{"compound": "tetragonal CaRuNiSi2", "space_group": "I-4m2", "method": "DFT-r2SCAN", "a [Å]": 3.973, "unit cell dimension c [Å]": 10.07}
{"compound": "monoclinic Ba2ZnO3", "space_group": "C2/c", "system": "Y_Ba center (site 1 of 2), substitution level 1/8", "method": "r2SCAN+D3(BJ)", "remark": "doubtful: it includes the strain energy of another functional's geometry", "substitutional energy [eV]": 0.37}
{"compound": "tetragonal Rb2TeAt6", "space_group": "I4/m", "system": "neutral Te_At center (5-fold site), cell size N_atoms = 36", "method": "DFT-r2SCAN", "total spin magnetic moment of the cell [μB]": 1, "maximum local spin moment [μB]": 0.420}
{"compound": "(10-10) trigonal Ti3IrCo2 surface", "space_group": "P-3m1", "system": "film 11.0 angstroms in thickness", "method": "BEEF-vdW", "remark": "doubtful: it includes the strain energy of another functional's geometry", "E_surf [J/m²]": 2.21}
{"compound": "tetragonal Pd5Ag4Zn", "space_group": "P4/mmm", "method": "DFT-PBEsol", "minimum optical phonon frequency ω_min at the Γ point (imaginary modes negative) [1/cm]": 46.15}
{"compound": "monoclinic Zn3Mo2O9", "space_group": "P2_1/m", "system": "Re_Zn center (site 3 of 3), substitution level 1/6", "method": "DFT-PBEsol", "total spin magnetic moment of the cell [μB]": 1}
{"compound": "SrCu", "system": "(11-20) surface slab, around 8 Å in thickness", "method": "DFT-HSE06", "calculated E_g [eV]": 0.00}
{"compound": "trigonal ScTiIr", "space_group": "P31m", "system": "neutral v_Ir center (9-fold site), cell size N_atoms = 27", "method": "DFT-r2SCAN", "DOS within ~0.4 eV of E_F [states/eV per atom]": 1.020}